| compound | case | method | remark | result | experiment |
|---|---|---|---|---|---|
| Ba-doped SrTiO$_3$ perovskite (3 Ba replacing Sr per 4 f.u.) | lowest arrangement found, (111) film at +2% biaxial strain, space group Pm | r²SCAN+rVV10 | not checked against measurements; for one orientation of the dopants | calculated E$_g$ 2.8 eV | - |
| Sc- and Mo-codoped o-ZrO$_2$ (Pca2₁), Sc at 6.25% and Mo at 3.12% of the cation sublattice | σ = 0, single SQS configuration, Zr$_{29}$Sc$_2$MoO$_{64}$ | r²SCAN+rVV10 | not checked against measurements | calculated E$_g$ (counting any defect levels) 2.2 eV | - |
| tetragonal P42/nmc Hf$_{0.5}$Zr$_{0.5}$O$_2$ with Bi substituting 18.8% of the cation sites and charge-compensating vacancies on 4.69% of the O sites | σ = 0, single SQS configuration, Hf$_{13}$Zr$_{13}$Bi$_6$O$_{61}$ | HSE06 | not checked against measurements; the tetragonal cell is distorted, and is tetragonal only on average | calculated E$_g$ (counting any defect levels) 4.7 eV | - |
| wurtzite AlN doped with Hf (18.8% of cation sites), charge-compensated by cation vacancies (6.25% of cation sites) | σ = 0, single SQS configuration, Al$_{36}$Hf$_9$N$_{48}$ | HSE06 on r²SCAN+rVV10 geometries | this method missed its lab check | calculated E$_g$ (counting any defect levels) 3.7 eV | - |
| layered hexagonal (held flat) Zn0.67Mg0.33O with Sn on 2.08% of the cation sites and compensating vacancies on 2.08% of the cation sites | stress-free, one quasi-random Zn30Mg16SnO48 cell | r²SCAN+rVV10 | the same calculation in HSE06 missed its lab check | calculated E$_g$ (counting any defect levels) 1.9 eV | - |
| substoichiometric polar Pca2_1 ZrO$_2$ with uncompensated oxygen vacancies occupying 1.56% of the O sublattice | Zr$_{32}$O$_{63}$ cell at its equilibrium lattice parameters | HSE06 | not checked against measurements | calculated E$_g$ (counting any defect levels) 2.3 eV | - |
| stack of α-In2Se3-type Ga2Se3 (fourfold side down), α-In2Se3-type Ga2Se3 (fourfold side down) and α-In2Se3-type Ga2Se3 (fourfold side up) (bottom to top) in AbBcA BaAcB AcBbA stacking | sites labeled bottom to top, uppercase for anions and lowercase for cations | HSE06 on r²SCAN+rVV10 geometries | not checked against measurements | calculated E$_g$ 0.6 eV | - |
| Mg-Zr co-doped h-BN-like GaN (12.5% Mg, 12.5% Zr of cation sites), constrained to be planar | σ = 0, single SQS configuration, Ga$_{36}$Mg$_6$Zr$_6$N$_{48}$ | HSE06 on r²SCAN+rVV10 geometries | this method missed its lab check | calculated E$_g$ (counting any defect levels) 2.5 eV | - |
| 180° polarization domain wall on (31$\bar{4}$0) in wurtzite-structure ZnS | stepped IDB* (a kink each 3½ cells), propagating through movement of those kinks, under +2% c-plane biaxial strain | r²SCAN+rVV10 | not checked against measurements; small changes of the gap are unreliable | calculated E$_g$ (of a single domain, on the supercell's k-mesh) 2.7 eV; calculated E$_g$ (with the walls, on the supercell's k-mesh) 2.7 eV; valence band maximum relative to that of a single domain 0.03 eV; conduction band offset relative to a single domain 0.02 eV | - |
| wurtzite-type AlN with lutetium substituted on 16.7% of the cation sites | (0001) film, +1% epitaxial strain, one Al$_{40}$Lu$_8$N$_{48}$ SQS supercell | PBEsol | the same calculation in HSE06 missed its lab check | calculated E$_g$ (counting any defect levels) 3.4 eV | - |
| polar orthorhombic (Pca21) HfO2 with Al on 6.25% of the cation sites and compensating vacancies on 1.56% of the O sites, with the dopants filling adjacent cation planes in turn, normal to the polar phase's b axis | stress-free, Hf30Al2O63 cell | HSE06 on r²SCAN+rVV10 geometries | not checked against measurements | calculated E$_g$ (counting any defect levels) 5.5 eV | - |
| sphalerite-type Ga$_{0.75}$Sc$_{0.25}$N in which compensating vacancies account for 4.17% of the cation positions and 4.17% of the N positions | σ = 0, single SQS configuration, Ga$_{34}$Sc$_{12}$N$_{46}$ | r²SCAN+rVV10 | the same calculation in HSE06 missed its lab check | calculated E$_g$ (counting any defect levels) 1.1 eV | - |
| zb-ZnO:Ca with Ca on 50% of cation sites | σ = 0, single SQS configuration, Zn$_{24}$Ca$_{24}$O$_{48}$ | HSE06 on r²SCAN+rVV10 geometries | this method missed its lab check | calculated E$_g$ (counting any defect levels) 3.6 eV | - |
| polar orthorhombic (Pca21) HfO$_2$ with Ca on 3.12% of the cation sites and compensating vacancies on 1.56% of the O sites | ε = -1% (biaxial), (111) film, Hf$_{31}$CaO$_{63}$ SQS supercell, uniform P reversal, oxygen moving across the cation planes via a Pbcm structure | HSE06 on r²SCAN+rVV10 geometries | - | calculated E$_g$ (at the transition state) 4.9 eV | - |
| cation-deficient rocksalt Al$_{0.75}$Sc$_{0.25}$N with 12.5% Si and 4.17% compensating vacancies on the cation sublattice | σ = 0, single SQS configuration, Al$_{28}$Sc$_{12}$Si$_6$N$_{48}$ | PBEsol | the same calculation in HSE06 missed its lab check | calculated E$_g$ (counting any defect levels) 1.5 eV | - |
| 5-layer stack of MoS2 in AbA CaC BcB CbC BaB stacking | sites labeled bottom to top, uppercase for anions and lowercase for cations | rev-vdW-DF2 | not checked against measurements | calculated E$_g$ 0.9 eV | - |
| layered hexagonal (held flat) ZnO with Mg on 33.3% of the cation sites | clamped to the wurtzite phase's (0001) plane at -3% biaxial strain, one quasi-random Zn32Mg16O48 cell | HSE06 on r²SCAN+rVV10 geometries | this method missed its lab check | calculated E$_g$ (counting any defect levels) 3.1 eV | - |
| perovskite potassium tantalate | - | PBEsol | this method missed its lab check | calculated E$_g$ 2.1 eV | band gap = 3.6 eV (perovskite) |
| HfO$_2$:Al (18.8 cat%) in the monoclinic P21/c phase with compensating V_O on 4.69% of sites | σ = 0, single SQS configuration, Hf$_{26}$Al$_6$O$_{61}$ | HSE06 | not checked against measurements | calculated E$_g$ (counting any defect levels) 5.7 eV | - |
| layered hexagonal AlN alloyed with B (16.7% of the cation sublattice), flat layers imposed | epitaxially strained to the (0001) plane of the wurtzite phase at +2% biaxial strain, single Al$_{40}$B$_8$N$_{48}$ SQS | LDA | the same calculation in HSE06 missed its lab check | calculated E$_g$ (counting any defect levels) 3.3 eV | - |
| Hf$_{0.5}$Zr$_{0.5}$O$_2$:Ge (6.25 cat%) in the monoclinic P21/c phase | ε$_{xx}$ = ε$_{yy}$ = +1% referred to the polar phase's (001) plane, this phase's own lowest-energy orientation, one SQS realization, Hf$_{15}$Zr$_{15}$Ge$_2$O$_{64}$ | HSE06 on r²SCAN+rVV10 geometries | not checked against measurements | calculated E$_g$ (counting any defect levels) 5.3 eV | - |
| layered hexagonal AlN alloyed with Y (8.33% of the cation sublattice), flat layers imposed | σ = 0, single SQS configuration, Al$_{44}$Y$_4$N$_{48}$ | r²SCAN | the same calculation in HSE06 missed its lab check | calculated E$_g$ (counting any defect levels) 3.4 eV | - |
| 5-layer stack of BN in Ab Bc Cb Bc Ab stacking | sites labeled bottom to top, uppercase for anions and lowercase for cations | r²SCAN+rVV10 | not checked against measurements | calculated E$_g$ 4.7 eV | - |
| 4-layer stack of InSe in AbbA BccB CaaC AbbA stacking | sites labeled bottom to top, uppercase for anions and lowercase for cations | HSE06 on r²SCAN+rVV10 geometries | not checked against measurements | calculated E$_g$ 1.5 eV | - |